First-principles data

Calculations on WTa3O8 in Cmmm with LAK yield a theoretical band gap of 0.0 eV.